Simulation summary

Task: estimate the PBEsol result for Zr6FeSn2 (P-62m).
Answer: total magnetic moment per atom 0.00 μB/atom

Task: estimate the r2SCANh result for Zn8Ga15ZrO32 (R-3m).
Answer: total magnetic moment per atom 0.00 μB/atom

Task: estimate the r2SCAN+U+rVV10 result for Rb2NiO2 (I4/mmm).
Answer: total magnetic moment per atom 0.00 μB/atom

Task: estimate the r2SCAN result for Ti3RhC2 (P63/mmc).
Answer: total magnetic moment per atom 0.00 μB/atom

Q: What does r2SCAN+rVV10 give for TaReO6 (P21/m)?
A: The total magnetic moment per atom is 0.00 μB/atom.

Task: estimate the r2SCAN result for Cu2MgIn2S5 (C222).
Answer: total magnetic moment per atom 0.00 μB/atom

Task: estimate the PBEsol result for V2GeN (P63/mmc).
Answer: total magnetic moment per atom 0.00 μB/atom

Task: estimate the r2SCAN+rVV10 result for AlB2-type HfB2 (P6/mmm).
Answer: total magnetic moment per atom 0.00 μB/atom

Q: What does r2SCAN+rVV10 give for MgHfBr6 (R-3)?
A: The total magnetic moment per atom is 0.00 μB/atom.

Task: estimate the r2SCANh result for HfGe7Si16S48 (C2).
Answer: total magnetic moment per atom 0.00 μB/atom

Task: estimate the r2SCANh result for rock-salt YN (Fm-3m).
Answer: total magnetic moment per atom 0.00 μB/atom

Q: What does r2SCAN give for HoNiGe2 (Cmcm) (remark: 4f moments left out)?
A: The total magnetic moment per atom is 0.00 μB/atom.

Task: estimate the r2SCAN result for Hf4TlN2 (Cmcm).
Answer: total magnetic moment per atom 0.00 μB/atom

Q: What does r2SCAN+rVV10 give for Ba2Ca2Bi3 (C2/m)?
A: The total magnetic moment per atom is 0.00 μB/atom.

Task: estimate the r2SCAN result for HgAu2GeSeS3 (Cm).
Answer: total magnetic moment per atom 0.00 μB/atom

Q: What does r2SCAN+rVV10 give for Li6ZnO4 (P42/nmc)?
A: The total magnetic moment per atom is 0.00 μB/atom.

Task: estimate the HSE06 result for La8YSc7O24 (P-1).
Answer: total magnetic moment per atom 0.00 μB/atom

Q: What does r2SCANh give for PtSe (P42/mmc)?
A: The total magnetic moment per atom is 0.00 μB/atom.

Task: estimate the r2SCAN-L result for PaCu2Ga2 (P4/nmm).
Answer: total magnetic moment per atom 0.00 μB/atom

Q: What does r2SCANh give for Bi8InIr7O32 (P1) (remark: the magnetic order is undecided)?
A: The total magnetic moment per atom is 0.01 μB/atom.

Q: What does r2SCAN give for HgV2O6 (Pbcn)?
A: The total magnetic moment per atom is 0.00 μB/atom.

Task: estimate the r2SCAN result for Mg2GeSiP4 (I-4).
Answer: total magnetic moment per atom 0.00 μB/atom

Q: What does r2SCAN+U give for V5O12 (P21/c) (remark: the magnetic order is undecided)?
A: The total magnetic moment per atom is 0.06 μB/atom.

Task: estimate the r2SCAN+rVV10 result for Li2Si3O7 (Pbcm).
Answer: total magnetic moment per atom 0.00 μB/atom